Simulation summary

r2SCAN + spin-orbit coupling gives InS in P6₃/mmc an a-axis Seebeck coefficient αa (undoped, T = 600 K) of -916 μV K⁻¹, an intrinsic Seebeck coefficient along the c axis at 600 K of 11 μV K⁻¹ and an intrinsic Seebeck coefficient along the c axis at 900 K of 13 μV K⁻¹.
r2SCAN + spin-orbit coupling predicts that ZnSnO₂ in C2/m has an intrinsic S(900 K) along the σ_max axis of -969 μV K⁻¹, a thermoelectric power of the undoped crystal along its second-best conducting axis at 900 K of -504 μV K⁻¹ and a Seebeck coefficient α without doping (third most conductive axis, T = 900 K) of -784 μV K⁻¹.
r2SCAN + spin-orbit coupling gives GeAs₄Te₇ in P3̄m1 (remark: The undoped crystal's own electrons and holes change the coefficient by 10 μV/K or more up to 10¹⁸ per cm³ at 300 K, up to 10¹⁹ at 600 K and up to 10²⁰ at 900 K, and the second set's often at heavier doping and lower temperature too. Those values, of which some even have their sign reversed, hang on the gap, and on giving electrons and holes the same relaxation time. r2SCAN usually makes a gap too narrow) an a-axis Seebeck coefficient αa (undoped, T = 300 K) of -8 μV K⁻¹, an a-axis Seebeck coefficient αa (undoped, T = 600 K) of -14 μV K⁻¹, an a-axis Seebeck coefficient αa (undoped, T = 900 K) of -34 μV K⁻¹, an intrinsic Seebeck coefficient along the c axis at 300 K of 443 μV K⁻¹ and an intrinsic Seebeck coefficient along the c axis at 600 K of 223 μV K⁻¹.
r2SCAN + spin-orbit coupling predicts that Cu₂Te₂Se₅ in C2/m (remark: The undoped crystal's own electrons and holes change the coefficient by 10 μV/K or more up to 10²¹ per cm³ at 300 K, up to 10²¹ at 600 K and up to 10²¹ at 900 K, and the second set's often at heavier doping and lower temperature too. Those values hang on the overlap, and on giving electrons and holes the same relaxation time. r2SCAN can close a real gap) has a Seebeck coefficient S of the undoped material at 600 K of 13 μV K⁻¹.
HSE06 + spin-orbit coupling predicts that ordered Hg₀.₂₅Cd₀.₇₅S in Pmn2₁ has an a-axis Seebeck coefficient αa (undoped, T = 900 K) of -696 μV K⁻¹, an intrinsic b-axis thermopower at 900 K of -693 μV K⁻¹ and an intrinsic Seebeck coefficient along the c axis at 900 K of -731 μV K⁻¹.
HSE06 + spin-orbit coupling predicts that marcasite-type FeSe2 in Pnnm has an a-axis Seebeck coefficient αa (undoped, T = 900 K) of 224 μV K⁻¹, an intrinsic b-axis thermopower at 900 K of 47 μV K⁻¹ and an intrinsic Seebeck coefficient along the c axis at 900 K of 229 μV K⁻¹.
r2SCAN + spin-orbit coupling gives TiMo₂Se₄S₂ in P3m1 (remark: The undoped crystal's own electrons and holes change the coefficient by 10 μV/K or more up to 10²⁰ per cm³ at 300 K, up to 10²⁰ at 600 K and up to 10²¹ at 900 K, and the second set's often at heavier doping and lower temperature too. Those values, of which some even have their sign reversed, hang on the overlap, and on giving electrons and holes the same relaxation time. r2SCAN can close a real gap. HSE06 gives these bands a gap of 0.05 eV) a Seebeck coefficient S of the undoped material at 600 K of 3 μV K⁻¹.
HSE06 + spin-orbit coupling gives Cd5OS4 in I-4m2 a Seebeck coefficient S of the undoped material at 900 K of -759 μV K⁻¹.
r2SCAN + spin-orbit coupling predicts that KHgSb in P6₃/mmc (remark: The undoped crystal's own electrons and holes change the coefficient by 10 μV/K or more up to 10¹⁸ per cm³ at 300 K, up to 10²⁰ at 600 K and up to 10²⁰ at 900 K, and the second set's often at heavier doping and lower temperature too. Those values, of which some even have their sign reversed, hang on the gap, and on giving electrons and holes the same relaxation time. r2SCAN usually makes a gap too narrow. HSE06 gives these bands a gap of 0.29 eV) has an intrinsic Seebeck coefficient along the c axis at 600 K of -1 μV K⁻¹ and an intrinsic Seebeck coefficient along the c axis at 900 K of 33 μV K⁻¹.
HSE06 + spin-orbit coupling gives ordered Ge₀.₁₈₇₅Si₀.₈₁₂₅ in P1 a Seebeck coefficient S of the undoped material at 900 K of -23 μV K⁻¹.
r2SCAN + spin-orbit coupling gives Ba₂SnSbAs in P2₁/m (remark: The undoped crystal's own electrons and holes change the coefficient by 10 μV/K or more up to 10¹⁹ per cm³ at 300 K, up to 10²⁰ at 600 K and up to 10²⁰ at 900 K, and the second set's often at heavier doping and lower temperature too. Those values, of which some even have their sign reversed, hang on the gap, and on giving electrons and holes the same relaxation time. r2SCAN usually makes a gap too narrow. HSE06 gives these bands a gap of 0.28 eV) a Seebeck coefficient α without doping (third most conductive axis, T = 300 K) of 6 μV K⁻¹.
r2SCAN + spin-orbit coupling gives SrSnP in P4/nmm (remark: The undoped crystal's own electrons and holes change the coefficient by 10 μV/K or more up to 10²¹ per cm³ at 300 K, up to 10²¹ at 600 K and up to 10²¹ at 900 K, and the second set's often at heavier doping and lower temperature too. Those values, of which some even have their sign reversed, hang on the overlap, and on giving electrons and holes the same relaxation time. r2SCAN can close a real gap. HSE06 gives these bands no gap) an a-axis Seebeck coefficient αa (undoped, T = 600 K) of -7 μV K⁻¹.